At the PBEsol + dilute-defect thermodynamics level, NbSi2 [P6222] (0.2 at.% excess Nb) (remark: the same calculation in r2SCAN missed its lab check on diffusion in compounds; a lower path may exist) shows an effective activation energy for Nb-vacancy-mediated diffusion in the basal plane at 300 °C (formation + migration) of 9.51 eV, an effective activation energy for diffusion in the basal plane via the Nb antisite-vacancy pair at 300 °C (formation + migration) of 2.20 eV, an effective activation energy for diffusion in the basal plane via the Si antisite-vacancy pair at 300 °C (formation + migration) of 15.43 eV, a Q_eff for basal-plane diffusion via divacancies at 300 °C, E_f + Em of 8.28 eV and a Q_eff (E_f + Em) for diffusion via Nb interstitials, ⊥ c, 300 °C of 4.76 eV.